At the r2SCAN+rVV10 with HSE06 band edges level, I4/mmm Pt2Si(112) on P63mc ZnO(11-20) (remark: this method failed a lab check: a barrier's change between two metals on one substrate) shows an electron barrier height of 0.35 eV and a hole barrier height of 2.17 eV. According to r2SCAN+rVV10 with HSE06 band edges, Im-3m Mo(100) on Pca21 ZrO2(100) (remark: this method failed a lab check: a barrier's change between two metals on one substrate) has an electron barrier height of 1.49 eV and a hole barrier height of 4.01 eV. According to r2SCAN+rVV10 with HSE06 band edges, P4/mmm FePt(101) on C2/c Nb2O5(100) (remark: this method failed a lab check: a barrier's change between two metals on one substrate) has an electron barrier height of 0.48 eV and a hole barrier height of 3.63 eV. According to r2SCAN+rVV10 with HSE06 band edges, a bcc tungsten(110) contact to cubic copper niobium selenide (100) (remark: this method failed a lab check: a barrier's change between two metals on one substrate) has an electron barrier height of 1.10 eV and a hole barrier height of 1.05 eV. At the r2SCAN+rVV10 with HSE06 band edges level, a tetragonal niobium tetratelluride (100) contact to half-Heusler yttrium platinum antimonide (110) (remark: this method failed a lab check: a barrier's change between two metals on one substrate) shows an electron barrier height of 0.90 eV and a hole barrier height of -0.26 eV. According to r2SCAN with HSE06 band edges, C49-TiSi2 on GaP(110) (remark: this method failed a lab check: a barrier's change between two contacts on one III–V crystal; this method failed a lab check: a barrier's change between two nitrides or other such compounds on Si or Ge) has an electron barrier height of 1.23 eV and a hole barrier height of 1.00 eV. According to r2SCAN with HSE06 band edges, a Pd2B/InGaAs2(001) stack (remark: this method failed its lab check) has an electron barrier height of 0.06 eV and a hole barrier height of 0.46 eV. According to r2SCAN with HSE06 band edges, an Er5Ga3/gallium phosphide (001) stack (remark: this method failed its lab check; 4f levels left out) has an electron barrier height of 0.73 eV and a hole barrier height of 1.50 eV. According to r2SCAN+rVV10 with HSE06 band edges, Pm-3n V3Sb(110) on P4mm BaTiO3(110) (remark: this method failed a lab check: a barrier's change between two metals on one substrate) has an electron barrier height of 0.04 eV and a hole barrier height of 3.24 eV. At the r2SCAN with HSE06 band edges level, Pd on Ga2AsSb(110) (remark: this method failed a lab check: a barrier's change between two contacts on one III–V crystal; this method failed a lab check: a barrier's change between two nitrides or other such compounds on Si or Ge) shows an electron barrier height of 0.24 eV and a hole barrier height of 0.17 eV. At the r2SCAN+rVV10 with HSE06 band edges level, a tetragonal FeNi(101) contact to monoclinic arsenic triselenide (010) (remark: this method failed a lab check: a barrier's change between two metals on one substrate) shows an electron barrier height of 1.45 eV and a hole barrier height of 0.51 eV. At the r2SCAN+rVV10 with HSE06 band edges level, P-3m1 TiTe2(0001) on Fm-3m LaN(100) (remark: this method failed a lab check: a barrier's change between two metals on one substrate) shows an electron barrier height of 0.27 eV and a hole barrier height of 0.37 eV. At the r2SCAN+rVV10 with HSE06 band edges level, a cubic ScPd3(111) contact to orthorhombic BaPdS2(110) (remark: this method failed a lab check: a barrier's change between two metals on one substrate) shows an electron barrier height of -0.06 eV and a hole barrier height of 1.26 eV. According to r2SCAN+rVV10 with HSE06 band edges, a tetragonal iron platinum (100) contact to cubic KHgF3(110) (remark: this method failed a lab check: a barrier's change between two metals on one substrate) has an electron barrier height of 0.08 eV and a hole barrier height of 2.09 eV. According to r2SCAN+rVV10 with HSE06 band edges, a hexagonal zirconium(0001) contact to cation-ordered rock-salt lithium orthoniobate (110) (remark: this method failed a lab check: a barrier's change between two metals on one substrate) has an electron barrier height of 0.58 eV and a hole barrier height of 4.90 eV. According to r2SCAN with HSE06 band edges, an indium bismuthide/aluminum nitride (000-1) stack (remark: this method failed its lab check) has an electron barrier height of 3.33 eV and a hole barrier height of 2.28 eV. According to r2SCAN with HSE06 band edges, an AuIn2/3C-SiC(110) stack (remark: this method failed its lab check) has an electron barrier height of 0.69 eV and a hole barrier height of 1.53 eV. According to r2SCAN+rVV10 with HSE06 band edges, a trigonal tantalum hemicarbide (0001) contact to cubic rubidium sulfide (111) (remark: this method failed a lab check: a barrier's change between two metals on one substrate) has an electron barrier height of 2.45 eV and a hole barrier height of 0.51 eV. According to r2SCAN+rVV10 with HSE06 band edges, a β′-NbRu(111) contact to rhombohedral KHoS2(10-14) (remark: this method failed a lab check: a barrier's change between two metals on one substrate; 4f levels left out) has an electron barrier height of 0.73 eV and a hole barrier height of 2.45 eV. At the r2SCAN+rVV10 with HSE06 band edges level, Pm-3m HfRu(110) on P-3m1 ZrS2(0001) (remark: this method failed a lab check: a barrier's change between two metals on one substrate) shows an electron barrier height of 0.20 eV and a hole barrier height of 1.47 eV. At the r2SCAN+rVV10 with HSE06 band edges level, the bismuth(0001)/1L-PtTe2 junction (remark: this method failed a lab check: a barrier's change between two contacts, against spectra) shows an electron barrier height of 0.445 eV and a hole barrier height of 0.206 eV. At the r2SCAN with HSE06 band edges level, a Hf2Cu/gallium nitride (0001) stack (remark: this method failed its lab check) shows an electron barrier height of 1.71 eV and a hole barrier height of 1.45 eV. At the r2SCAN+rVV10 with HSE06 band edges level, a tetragonal tin(110) contact to monoclinic lithium orthotantalate (010) (remark: this method failed a lab check: a barrier's change between two metals on one substrate) shows an electron barrier height of 2.31 eV and a hole barrier height of 3.85 eV. At the r2SCAN+rVV10 with HSE06 band edges level, I-43d Cu15Si4(110) on Pm-3m ScF3(110) (remark: this method failed a lab check: a barrier's change between two metals on one substrate) shows an electron barrier height of 2.18 eV and a hole barrier height of 6.62 eV.